First-principles data

## Rh2CoAl(11-20) surface (P3m1), 5.4 Å film
r2SCAN meta-GGA results
magnetic moment per atom: 0.9 μB/atom

## Cs2AuMnBr6(100) surface (I4/mmm), 3.9 Å film
HISS results
magnetic moment per atom: 0.4 μB/atom

## Fe5Pt4Pd(110) surface (P4/mmm), 7.6 Å film
DFT-LDA results
magnetic moment per atom: 1.7 μB/atom

## Ti2Nb2Mo2CoCu (P-4m2)
DFT (PBEsol) results
magnetic moment per atom: 0.1 μB/atom

## FeCo5Pd2 (P3m1), (11-20) surface, 3.8 Å film
HSE06 hybrid DFT results
remark: doubtful: the cells may be in different spin or electronic states, so their differences needn't come from the stated change
magnetic moment per atom: 1.8 μB/atom

## UVMoO6 (Cm)
mTASK results
magnetic moment per atom: 0.6 μB/atom

## RhCo8 (I4/mmm)
v2-sregTM results
magnetic moment per atom: 1.6 μB/atom

## Ti5MoMn6(001) surface (Immm), 12.5 Å film
DFT (PBEsol) results
magnetic moment per atom: 0.3 μB/atom